First-principles data

compound, case, method, remark, result
the reaction CH3OH* → CH3* + OH* on Ru(10-15) precovered with 1.8 (EtCp) per nm², 1.69 nm² cell, RPBE//rev-vdW-DF2, "only an estimate, as no saddle converged", activation barrier from the adsorbed reactant 0.64 eV; reverse activation barrier from the separately adsorbed products 1.82 eV
reaction Ru(Me-amd)2* → Ru(Me-amd)* + Me-amd* on Al/Ru-terminated RuAl(110), "Me-amd: N,N'-dimethylacetamidinate", r²SCAN+rVV10//rev-vdW-DF2, "the same calculation in rev-vdW-DF2 missed its lab check; the barrier may be far too high, as the path may not begin at the reactant's lowest pose; the slab's lower magnetic state isn't used", activation barrier from the adsorbed reactant 1.93 eV
SiCl4* → SiCl3* + Cl* elementary reaction on Si-terminated NiSi2 ((111) facet) with an Cl precoverage of 8.7 per nm², 1.15 nm² cell, r²SCAN+rVV10//rev-vdW-DF2, "the same calculation in rev-vdW-DF2 missed its lab check on clean surfaces' barriers; the surface itself rearranges; the barrier may be too high, as the path starts above the reactants' lowest state; the layer rearranges into a higher form than its reference, and a lower one may exist; the barrier may be too low, as DFT didn't follow the whole path", activation barrier from the adsorbed reactant 3.35 eV
the reaction Nb(CH3)3Cl2* → Nb(CH2)(CH3)2Cl2* + H* on Si-terminated NbSi2(10-12) precovered with 13.7 Si per nm², 1.53 nm² cell, rev-vdW-DF2, this method missed its lab check on clean surfaces' barriers; an adsorbed state may be short-lived; a ligand has nearly left the adsorbed molecule; the layer has a lower arrangement that the search missed, activation barrier from the adsorbed reactant 1.27 eV